## Co₆CuRuAl₄ (I4mm)
BEEF-vdW results
magnetic moment: 0.63 μ_B/atom